β-gallia [C2/m, monoclinic], native O interstitial complexed with substitutional Al on the Ga site, lowest-energy configuration for each charge state
functional: HSE06
remark: not checked against measurements
lowest eigenvalue of the elastic dipole tensor in charge state -2, with the Fermi level at the VBM (positive for lattice expansion): -6.8 eV
middle eigenvalue of the elastic dipole tensor, charge state -2, EF at the valence band maximum (positive for lattice expansion): 12.4 eV
largest principal value of the elastic dipole tensor in charge state -2 with the Fermi level at the VBM (positive for lattice expansion): 20.0 eV

MnP-type nickel monosilicide [Pnma, orthorhombic], substitutional Cu on the Ni site
functional: r²SCAN
remark: not checked against measurements
lowest principal value of the force dipole tensor (positive when it dilates the crystal): 1.6 eV
median of the three elastic dipole tensor eigenvalues (positive when the crystal tends to expand): 3.3 eV
maximum eigenvalue of the elastic dipole tensor Pij (positive = expansive): 3.7 eV

anatase titania [I4_1/amd, tetragonal], substitutional Cr on the Ti site, lowest-energy configuration for each charge state
functional: HSE06
remark: the supercell may bias an open shell's anisotropy; not checked against measurements
lowest eigenvalue of the elastic dipole tensor in charge state +1, with the Fermi level at the VBM (positive for lattice expansion): -4.9 eV
middle eigenvalue of the elastic dipole tensor, charge state +1, EF at the valence band maximum (positive for lattice expansion): -0.6 eV
largest principal value of the elastic dipole tensor in charge state +1 with the Fermi level at the VBM (positive for lattice expansion): 0.2 eV

4H-SiC [P63mc], Ti on Si's site, in its lowest form at each charge
functional: DD-r2SCAN
remark: not checked against measurements
P_min (q = 0), lowest principal value of the elastic dipole tensor Pij (P > 0 for expansion): 4.9 eV
second-largest principal component of the elastic dipole tensor for charge state 0 (positive if the defect expands the lattice): 9.0 eV
largest principal value of the elastic dipole tensor in charge state 0 (positive for lattice expansion): 9.0 eV

cubic gallium(III) arsenide, substitutional Cu on the Ga site, lowest-energy configuration for each charge state
functional: DD-r2SCAN
P_min (q = 0), lowest principal value of the elastic dipole tensor Pij (P > 0 for expansion): -4.8 eV
second-largest principal component of the elastic dipole tensor for charge state 0 (positive if the defect expands the lattice): -3.9 eV
largest principal value of the elastic dipole tensor in charge state 0 (positive for lattice expansion): 1.8 eV

monoclinic zirconium oxide, O vacancy complexed with substitutional Al on the Zr site, lowest-energy configuration for each charge state
functional: r²SCAN
remark: not checked against measurements
lowest eigenvalue of the elastic dipole tensor in charge state -1, with the Fermi level at the VBM (positive for lattice expansion): -14.1 eV
middle eigenvalue of the elastic dipole tensor, charge state -1, EF at the valence band maximum (positive for lattice expansion): -3.9 eV
largest principal value of the elastic dipole tensor in charge state -1 with the Fermi level at the VBM (positive for lattice expansion): -1.4 eV

IGZO [P2/m, monoclinic], substitutional Ti on the Ga site, cation-ordered structure, lowest-energy configuration for each charge state
functional: DD-r2SCAN
remark: not checked against measurements
lowest eigenvalue of the elastic dipole tensor in charge state +1, with the Fermi level at the VBM (positive for lattice expansion): 1.0 eV
middle eigenvalue of the elastic dipole tensor, charge state +1, EF at the valence band maximum (positive for lattice expansion): 2.0 eV
largest principal value of the elastic dipole tensor in charge state +1 with the Fermi level at the VBM (positive for lattice expansion): 8.3 eV

bixbyite In2O3 [Ia-3], Se on O's site, in its lowest form at each charge
functional: r²SCAN
remark: not checked against measurements
lowest eigenvalue of the elastic dipole tensor in charge state +2, with the Fermi level at the VBM (positive for lattice expansion): 13.5 eV
middle eigenvalue of the elastic dipole tensor, charge state +2, EF at the valence band maximum (positive for lattice expansion): 17.9 eV
largest principal value of the elastic dipole tensor in charge state +2 with the Fermi level at the VBM (positive for lattice expansion): 27.2 eV